First-principles data

When C on O's site next to a vacancy of O in monoclinic ZrO2 (P21/c) (charge +1, spin 1/2, on the O site with 4 Zr at a mean 2.21 Å and the O site with 3 Zr at a mean 2.09 Å, about C1 symmetry, nucleus: Zr with 6 O at 2.06 to 2.32 Å and 1 C at 2.39 Å, 2.39 Å from the atom with the most spin) is calculated with hybrid DFT (HSE06) (remark: this charge is never the stable one; the isotropic part is numerically unsure by about 3 MHz; the isotropic part lacks core polarization), the isotropic ⁹¹Zr hyperfine coupling a is -19.1 MHz. We ran hybrid DFT (HSE06) on a substitutional Mg impurity at the Hf site (Mg_Hf) in monoclinic hafnium zirconate (Pc) (polar orthorhombic phase, Hf and Zr in alternate (001) planes, charge -1, spin 1/2, about C1 symmetry, nucleus: Zr with 7 O at 2.01 to 2.28 Å, 2.28 Å from the atom with the most spin) (remark: the isotropic part is numerically unsure by about 3 MHz; the isotropic part lacks core polarization) and found that its isotropic ⁹¹Zr hyperfine coupling a is 8.83 MHz.